Computed values

## CuZnO2 (P42/mmc), temperature: 300
Boltzmann equation in r2SCAN+U results
remark: without scattering by spins
mean phonon thermal conductivity κph at 300 K calculated using r2SCAN with a Hubbard U correction: 28.7 W/(m·K)
r2SCAN+U BTE phonon thermal conductivity κph in the direction of poorest heat conduction at 300 K: 12.97 W/(m·K)
κL,max/κL,min at 300 K from the r²SCAN+U phonon BTE: 2.82

## NiPdO2 (Pmmm), temperature: 300
Boltzmann equation in r2SCAN+U results
remark: without scattering by electrons
mean phonon thermal conductivity κph at 300 K calculated using r2SCAN with a Hubbard U correction: 96.1 W/(m·K)
r2SCAN+U BTE phonon thermal conductivity κph in the direction of poorest heat conduction at 300 K: 85.46 W/(m·K)
κL,max/κL,min at 300 K from the r²SCAN+U phonon BTE: 1.33